{"formula": "Au₂GaLaSn(100) surface", "sg": "P4/nmm", "case": "6.8 Å thick film", "xc": "r2SCAN+SOC", "surface energy [J m⁻²]": 1.03}
{"formula": "ordered Cd₀.₈Zn₀.₂Te(010) surface", "sg": "Cm", "case": "4.5 Å thick film", "xc": "PET-MAD-S 1.6 (machine-learned potential)", "surface energy [J m⁻²]": 0.24}